First-principles data

PBEsol predicts that a single Rh adatom at an A step (with a square microfacet), with Mg in every second site of its edge, of Rh(111) (remark: the adatom is metastable, as it's lower once it enters or rearranges the surface; the added element's arrangement is assumed) has a shortest distance to an Rh atom at the bottom of the step of 2.49 Å, a q_Bader at the step foot of -0.29 e and a size of the Hirshfeld local spin moment at the step foot of 0.00 μ_B.